Computed values

Crystal, Space group, Theory, Result
Ti6AlSb2 (titanium aluminum antimonide), P-62m, r2SCAN meta-GGA, abs(CQ) for Sb 65.8 MHz; highest zero-field quadrupole resonance frequency of the Sb nuclei 19.8 MHz
S24AsBr3, R3m, r2SCAN+rVV10, abs(CQ) for Br 412 MHz; highest zero-field quadrupole resonance frequency of the Br nuclei 206 MHz
EuKPS4, Pnma, r2SCAN+rVV10, abs(CQ) for Eu 185 MHz; highest zero-field quadrupole resonance frequency of the Eu nuclei 53.7 MHz; phosphorus electric field gradient (Vzz) 0.92 ×10²¹ V/m²; P quadrupolar asymmetry parameter ηQ 0.56
SrBiSb (strontium bismuth antimonide), P21/m, r2SCAN+rVV10, abs(CQ) for Bi 835 MHz; highest zero-field quadrupole resonance frequency of the Bi nuclei 139 MHz; antimony electric field gradient (Vzz) -46.5 ×10²¹ V/m²; Sb quadrupolar asymmetry parameter ηQ 0.02; abs(CQ) for Sb 611 MHz; highest zero-field quadrupole resonance frequency of the Sb nuclei 183 MHz
K2CaMgBi2, P-4m2, r2SCAN+rVV10, abs(CQ) for Ca 0.383 MHz; highest zero-field quadrupole resonance frequency of the Ca nuclei 0.082 MHz; magnesium electric field gradient (Vzz) 0.64 ×10²¹ V/m²; Mg quadrupolar asymmetry parameter ηQ 0.00; abs(CQ) for Mg 3.07 MHz; highest zero-field quadrupole resonance frequency of the Mg nuclei 0.922 MHz
CsLaC2O6, C2/c, r2SCAN meta-GGA, abs(CQ) for La 46.9 MHz; highest zero-field quadrupole resonance frequency of the La nuclei 9.50 MHz; carbon electric field gradient (Vzz) 2.90 ×10²¹ V/m²; C quadrupolar asymmetry parameter ηQ 0.19
BaCa2MgIn4 intermetallic, R-3m, r2SCAN meta-GGA, abs(CQ) for Ca 1.22 MHz; highest zero-field quadrupole resonance frequency of the Ca nuclei 0.262 MHz; magnesium electric field gradient (Vzz) -1.07 ×10²¹ V/m²; Mg quadrupolar asymmetry parameter ηQ 0.00; abs(CQ) for Mg 5.16 MHz; highest zero-field quadrupole resonance frequency of the Mg nuclei 1.55 MHz
GdBa4SbO8, Cmmm, r2SCAN meta-GGA, abs(CQ) for Sb 18.4 MHz; highest zero-field quadrupole resonance frequency of the Sb nuclei 5.14 MHz